According to DFT-HSE06, PdInBi (Cmcm) has a calculated band-gap energy of 0.00 eV.
According to DFT-HSE06, monoclinic CaNb₂O₆ (#12) has a calculated band-gap energy of 5.27 eV.
At the DFT-HSE06 level, CuNiTe3 (Cmc21) shows a calculated band-gap energy of 0.00 eV.
According to DFT-HSE06, triclinic C₁₅H₉NO₂ (#2) has a calculated band-gap energy of 1.63 eV.
According to DFT-r2SCAN, monoclinic W₄B₃ (#12) has a calculated band-gap energy of 0.00 eV.
At the DFT-HSE06 level, C28H28CuN14 (P-1) shows a calculated band-gap energy of 3.40 eV.
At the DFT-HSE06 level, trigonal LiAgTiF₆ (#163) shows a calculated band-gap energy of 4.15 eV.
According to DFT-HSE06, triclinic NiPdTe₂ (#2) has a calculated band-gap energy of 0.00 eV.
According to DFT-HSE06, monoclinic C₆H₆F₄N₂O₃ (#4) has a calculated band-gap energy of 4.36 eV.
At the DFT-HSE06 level, monoclinic C₃₀H₃₂Cl₂Cu₂N₆O₂S₂ (#12) shows a calculated band-gap energy of 2.54 eV.
At the DFT-HSE06 level, trigonal BaCaAu₂Sb₂ (#164) shows a calculated band-gap energy of 0.00 eV.
According to DFT-HSE06, monoclinic C₁₇H₁₀BrNO₄ (#4) has a calculated band-gap energy of 3.50 eV.
According to r²SCAN+rVV10, orthorhombic Cs₂BeHfS₄ (#70) has a calculated band-gap energy of 3.24 eV.
According to DFT-r2SCAN, LaRuAl11 (C2/m) has a calculated band-gap energy of 0.00 eV.
According to DFT-r2SCAN, La2Si (C2/m) has a calculated band-gap energy of 0.00 eV.
At the DFT-HSE06 level, cubic double perovskite Sr₂MgTeO₆ shows a calculated band-gap energy of 4.49 eV.